At the r²SCAN+rVV10 level, one HF molecule in Si-rich hydrogenated amorphous silicon nitride (a-SiN:H, 13 at.% H, Si52N56H16 supercell) (energetically preferred site in one glass model, centered 1.1 Å from the nearest atom of the unperturbed network, closest approach H–N at 1.57 Å, guest at rest) (remark: the glass is a bond-switching model; for the intact gas, which may also react with the glass) shows a net molecular charge (Bader) of -0.10 e, an intramolecular bond distance of 0.999 Å, a maximum displacement d_max of any glass atom of 2.06 Å and a strain energy of the glass network of 0.19 eV.